First-principles data

1. ordered MoS1.5Se0.5 in P-3m1, +3% biaxial strain in the (0001) plane: MACE-MPA-0+D3(BJ) (machine-learned potential) strain energy per atom 30.37 meV atom⁻¹, mean in-plane normal stress in the tension-positive convention 8.153 GPa
2. NiHI in P63/mmc, +1.5% uniaxial strain along [0001]: PET-OMAD-S (machine-learned potential) strain energy per atom 1.761 meV atom⁻¹, σ_uniaxial (tensile > 0) 2.101 GPa
3. NaCl-type strontium telluride, +1.6% biaxial strain in the (001) plane: MACE-MPA-0 (machine-learned potential) strain energy per atom 5.028 meV atom⁻¹, mean in-plane normal stress in the tension-positive convention 1.275 GPa
4. W2Mo2SeTe7 in P3m1, +2.4% shear strain between [1-100] and [0001]: rev-vdW-DF2 strain energy per atom 0.841 meV atom⁻¹, stress in shear 0.431 GPa
5. Li6NbAsO8 in P2, +3% uniaxial strain along [010], other dimensions held: GGA-PBEsol strain energy per atom 3.983 meV atom⁻¹, σ_uniaxial (tensile > 0) 4.738 GPa
6. MgZnGe2O6 in R3, -1.6% uniaxial strain along [11-20]: SevenNet-l3i5 (machine-learned potential) strain energy per atom 1.987 meV atom⁻¹, σ_uniaxial (tensile > 0) -3.861 GPa
7. Y2SSe2 in P-6m2, +1% biaxial strain in the (0001) plane: SCAN strain energy per atom 2.967 meV atom⁻¹, mean in-plane normal stress in the tension-positive convention 1.626 GPa
8. Pb3HfNb2O9 in Cmmm, +3% uniaxial strain along [010], other dimensions held: SevenNet-0 (machine-learned potential) strain energy per atom 8.574 meV atom⁻¹, σ_uniaxial (tensile > 0) 6.232 GPa
9. Cu6In3Al2GaO12 in P-31m, +1% biaxial strain in the (0001) plane: PET-OMat-S (machine-learned potential) strain energy per atom 1.575 meV atom⁻¹, mean in-plane normal stress in the tension-positive convention 2.013 GPa
10. thallium(I) carbonate in C2/m, +1.5% biaxial strain in the (010) plane: SevenNet-0 (machine-learned potential) (remark: doubtful: it relaxed to a cell whose proportions differ from the given one's by over 8%) strain energy per atom 0.697 meV atom⁻¹, mean in-plane normal stress in the tension-positive convention 0.395 GPa
11. HgInAlTe4 in I-4, +2.4% uniaxial strain along [110]: GGA-PBEsol strain energy per atom 2.348 meV atom⁻¹, σ_uniaxial (tensile > 0) 0.990 GPa
12. diamond (carbon), +0.5% biaxial strain in the (111) plane: AIREBO (force field) strain energy per atom 1.217 meV atom⁻¹, mean in-plane normal stress in the tension-positive convention 6.837 GPa